| formula | case | functional | remark | mean high-frequency relative permittivity |
|---|---|---|---|---|
| tetragonal (P42/nmc) ZrO2:Mn with Mn at a cation-site fraction of 6.25% and compensating V_O at an O-site fraction of 3.12% | cell and ions relaxed to zero stress, single Zr30Mn2O62 SQS cell | LDA | not checked against measurements | 5.64 |
| thulium-doped ZrO2 in the polar Pca2_1 phase, Tm on 12.5% of cation sites with compensating V_O on 3.12% of O sites | cell and ions relaxed to zero stress, single Zr28Tm4O62 SQS cell | r²SCAN+rVV10 | not checked against measurements | 4.89 |
| P21/c monoclinic Hf0.5Zr0.5O2 with 6.25% Al and 6.25% Gd cation-site substitution and 3.12% compensating O-site vacancies | cell and ions relaxed to zero stress, single Hf14Zr14Al2Gd2O62 SQS cell | r²SCAN | not checked against measurements; a more distorted form of the stress-free monoclinic phase is lower | 4.54 |
| P21/c monoclinic Hf0.5Zr0.5O2 with 6.25% Al and 3.12% Ge cation-site substitution and 1.56% compensating O-site vacancies | cell and ions relaxed to zero stress, single Zr15Hf14Al2GeO63 SQS cell | r²SCAN | not checked against measurements | 4.58 |
| tetragonal (P42/nmc) Hf0.5Zr0.5O2:Al with Al at a cation-site fraction of 12.5% and compensating V_O at an O-site fraction of 3.12% | film constrained in plane to the (111) net of the polar phase, biaxially strained by +2%, own lowest-energy orientation, alloy modeled by one Hf14Zr14Al4O62 SQS | PBEsol | not checked against measurements; the tetragonal cell is distorted, and is tetragonal only on average | 5.05 |
| Hf0.5Zr0.5O2 doped with 12.5% V (cation-site basis) in the polar orthorhombic Pca2_1 phase, with 3.12% cation vacancies (cation-site basis) as charge compensation | cell and ions relaxed to zero stress, single Zr14Hf13V4O64 SQS cell | r²SCAN | not checked against measurements; the polar phase is strongly distorted | 5.07 |
| tetragonal (P42/nmc) ZrO2:Ca with Ca at a cation-site fraction of 6.25% and compensating V_O at an O-site fraction of 3.12% | film constrained in plane to the (111) net of the polar phase, biaxially strained by +2%, own lowest-energy orientation, alloy modeled by one Zr30Ca2O62 SQS | r²SCAN | not checked against measurements; the tetragonal cell is distorted, and is tetragonal only on average | 4.90 |
| polar orthorhombic (Pca21) Hf0.5Zr0.5O2 with Ga on 12.5% of the cation sites and Ta on 12.5% of the cation sites | cell and ions relaxed to zero stress, single Hf12Zr12Ga4Ta4O64 SQS cell | HSE06 | not checked against measurements; the polar phase is strongly distorted | 4.50 |
| polar orthorhombic (Pca21) HfO2 with La on 3.12% of the cation sites and Ta on 3.12% of the cation sites | stress-free, one quasi-random Hf30LaTaO64 cell | HSE06 | not checked against measurements | 4.44 |
| m-HfO2 (space group P21/c) with substitutional Al at 3.12% of cation sites and F at 1.56% of anion sites | cell and ions relaxed to zero stress, single Hf31AlO63F SQS cell | r²SCAN+rVV10 | not checked against measurements | 4.51 |
| tetragonal (P42/nmc) Hf0.5Zr0.5O2:La with La at a cation-site fraction of 6.25% and compensating V_O at an O-site fraction of 1.56% | cell and ions relaxed to zero stress, single Hf15Zr15La2O63 SQS cell | LDA | not checked against measurements | 5.36 |
| P21/c monoclinic Hf0.5Zr0.5O2 with 3.12% Al and 3.12% Sc cation-site substitution and 1.56% compensating O-site vacancies | cell and ions relaxed to zero stress, single Hf15Zr15AlScO63 SQS cell | LDA | not checked against measurements | 5.07 |
| polar orthorhombic (Pca21) ZrO2 with Mg on 3.12% of the cation sites and Ta on 6.25% of the cation sites | cell and ions relaxed to zero stress, single Zr29Ta2MgO64 SQS cell | r²SCAN | not checked against measurements | 5.03 |
| silicon-alloyed HfO2 in the tetragonal P42/nmc structure with the solute occupying 12.5% of cation positions and filling one by one the adjacent cation layers stacked along the a axis of the polar cell | Hf28Si4O64 supercell, cell shape and volume relaxed to zero stress | HSE06 | not checked against measurements; the tetragonal cell is distorted, and is tetragonal only on average | 4.25 |
| m-ZrO2 (space group P21/c) with substitutional Ta at 3.12% of cation sites and N at 1.56% of anion sites | cell and ions relaxed to zero stress, single Zr31TaO63N SQS cell | r²SCAN | not checked against measurements | 4.93 |
| tetragonal (P42/nmc) HfO2:Ni with Ni at a cation-site fraction of 6.25% and compensating V_O at an O-site fraction of 3.12% | cell and ions relaxed to zero stress, single Hf30Ni2O62 SQS cell | HSE06 | not checked against measurements; the tetragonal cell is distorted, and is tetragonal only on average | 4.38 |
| polar orthorhombic (Pca21) Hf0.5Zr0.5O2 with Sc on 3.12% of the cation sites and P on 3.12% of the cation sites | stress-free, one quasi-random Hf15Zr15ScPO64 cell | LDA | not checked against measurements | 5.25 |
| tetragonal (P42/nmc) Hf0.5Zr0.5O2:Gd with Gd at a cation-site fraction of 12.5% and compensating V_O at an O-site fraction of 3.12% | film constrained in plane to the (001) net of the polar phase, biaxially strained by -2%, own lowest-energy orientation, alloy modeled by one Hf14Zr14Gd4O62 SQS | PBEsol | not checked against measurements; the tetragonal cell is distorted, and is tetragonal only on average; nearer to cubic than to tetragonal | 5.24 |
| P21/c monoclinic phase of HfO2 with Pr dopants at 12.5% of cation sites and charge-neutralizing O vacancies at 3.12% of sites | cell and ions relaxed to zero stress, single Hf28Pr4O62 SQS cell | r²SCAN | not checked against measurements | 4.48 |
| tetragonal (P42/nmc) ZrO2:Mg with Mg at a cation-site fraction of 3.12% and compensating V_O at an O-site fraction of 1.56% | film constrained in plane to the (001) net of the polar phase, biaxially strained by -2%, own lowest-energy orientation, alloy modeled by one Zr31MgO63 SQS | r²SCAN | not checked against measurements | 5.03 |
| tetragonal (P42/nmc) HfO2:Gd with Gd at a cation-site fraction of 6.25% and compensating V_O at an O-site fraction of 1.56% | film constrained in plane to the (111) net of the polar phase, biaxially strained by 0%, own lowest-energy orientation, alloy modeled by one Hf30Gd2O63 SQS | r²SCAN+rVV10 | not checked against measurements; the tetragonal cell is distorted, and is tetragonal only on average | 4.70 |
| tetragonal (P42/nmc) ZrO2:Er with Er at a cation-site fraction of 6.25% and compensating V_O at an O-site fraction of 1.56% | film constrained in plane to the (001) net of the polar phase, biaxially strained by +2%, own lowest-energy orientation, alloy modeled by one Zr30Er2O63 SQS | LDA | not checked against measurements; the tetragonal cell is distorted, and is tetragonal only on average | 5.29 |
| P21/c monoclinic phase of Hf0.5Zr0.5O2 with B dopants at 6.25% of cation sites and charge-neutralizing O vacancies at 1.56% of sites | cell and ions relaxed to zero stress, single Hf15Zr15B2O63 SQS cell | PBEsol | not checked against measurements | 4.95 |
| polar orthorhombic (Pca21) Hf0.5Zr0.5O2 with Al on 12.5% of the cation sites and Ta on 12.5% of the cation sites | cell and ions relaxed to zero stress, single Hf12Zr12Al4Ta4O64 SQS cell | r²SCAN | not checked against measurements; the polar phase is strongly distorted | 4.70 |